Calculated properties

Compound, Space group, Case, Theory, Remark, Substitution energy E_sub [eV]
Ta₂Te₃, -, "S dopant on a Te site (site 1 of 3) in a sheet, 1 of 18 replaced", MACE-MPA-0 (machine-learned potential), -, -0.9
La₉In₃N₂, P-3m1, "S dopant on a N site, 1 of 4 replaced", SevenNet-0 (machine-learned potential), -, -0.1
zinc-blende BeSe, F-43m, "Cr substituting for Be, 1 in 27", HSE06 hybrid DFT, doubtful: it includes the strain energy of another functional's geometry, 1.7
wurtzite ZnTe, P63mc, "Sn substituting for Zn, 1 in 18", DFT-LDA, -, 1.8
ordered In₀.₃₇₅Ga₀.₆₂₅P, Amm2, "Si dopant on a P site (site 1 of 5), 1 of 16 replaced", r2SCAN+SOC, doubtful, 1.9
laitakarite (Bi₄Se₃), -, "Lu dopant on a Bi site (3-fold site), 1 of 16 replaced", r2SCAN+rVV10, -, -0.8
EuRhAl₄Si₂, P4/mmm, "Pd dopant on a Rh site, 1 of 4 replaced", MACE-MPA-0 (machine-learned potential), -, 0.4
NbW₆Mo, P4/mmm, "Ta dopant on a Nb site, 1 of 4 replaced", HSE06 hybrid DFT, -, -0.1
ilmenite-type ZnSnO₃, R-3, "Te dopant on a Sn site, 1 of 8 replaced", AM05, doubtful: it includes the strain energy of another functional's geometry, 2.7
Ga₇AlP₂Sb₆, Cm, "Ge dopant on a Ga site (site 4 of 7), 1 of 21 replaced", r2SCAN meta-GGA, -, 1.3
La₃Au₃Sb₄, I-43d, "Hg dopant on an Au site, 1 of 12 replaced", SevenNet-0 (machine-learned potential), -, 0.9
Mg₂Si, Pnma, "Ga dopant on a Si site, 1 of 16 replaced", r2SCAN meta-GGA, -, 0.2
PtN₂, Pa-3, "Ni dopant on a N site, 1 of 16 replaced", DFT (PBEsol), -, 4.1
MgMnSn, P4/nmm, "Ca dopant on a Mg site, 1 of 8 replaced", SevenNet-0 (machine-learned potential), -, -0.6
PdAl5, I4/mcm, "In substituting for Pd, 1 in 8", PET-OMat-S (machine-learned potential), -, 3.9
W, -, "substitutional Na impurity, 1 of 32 replaced", r2SCAN+SOC, -, 3.8
orthorhombic KNbO₃, -, "Re dopant on a Nb site, 1 of 6 replaced", r2SCAN+D3(BJ)-ATM, doubtful: it includes the strain energy of another functional's geometry, 4.9
V6AlGe, Pm-3, "Ga substituting for Ge, 1 in 4", DFT (PBEsol), -, 0.7
B-Ta₂O₅, C2/c, "Au dopant on a Ta site, 1 of 12 replaced", rSCAN, doubtful: it includes the strain energy of another functional's geometry, 12.6
Mg2SnZnO4, Pmm2, "Au substituting for Zn, 1 in 4", PET-OMat-S+D3(BJ) (machine-learned potential), -, 2.1
HfZrTaSi₆, P2, "W dopant on a Ta site, 1 of 4 replaced", TM, doubtful: it includes the strain energy of another functional's geometry, 0.5
GeSi₅, Cc, "B dopant on a Si site (site 3 of 5), 1 of 60 replaced", HSE06 hybrid DFT, doubtful, 1.0
In₄Ga₃P₆As, R3m, "B dopant on a Ga site (site 1 of 3), 1 of 9 replaced", r2SCAN meta-GGA, -, 2.2
Y₃SeS₂, P-3m1, "Hf dopant on an Y site (next to 6 S), 1 of 12 replaced", r2SCAN meta-GGA, -, 2.3
chalcopyrite MgGeAs₂, -, "Mo dopant on a Mg site, 1 of 8 replaced", HSE06 hybrid DFT, -, 3.1
orthorhombic BaTiO₃, -, "S dopant on an O site (next to 2 Ti), 1 of 24 replaced", DFT-LDA, doubtful: it includes the strain energy of another functional's geometry, 4.6
In3GaP2As2, R3m, "Se substituting for P (site 1 of 4), 1 in 12", HSE06 hybrid DFT, doubtful: it includes the strain energy of another functional's geometry, 0.3
HfZrTa₂Se₈, Cm, "Sb dopant on a Se site (site 6 of 8), 1 of 16 replaced", HSE06 hybrid DFT, doubtful: it includes the strain energy of another functional's geometry, 1.8
LaPdCuSn₂, Cmme, "Pt dopant on a Pd site, 1 of 6 replaced", r2SCAN meta-GGA, -, -0.4
L12 ZrRh₃, -, "Na dopant on a Zr site, 1 of 8 replaced", r2SCAN meta-GGA, doubtful, 4.4
Nb₂MoSi₂, P4/mbm, "Ta dopant on a Mo site, 1 of 6 replaced", SOGGA, -, -0.4
CdSiP₂ chalcopyrite, -, "Ta dopant on a Cd site, 1 of 10 replaced", MACE-MPA-0+D3(BJ) (machine-learned potential), -, 1.2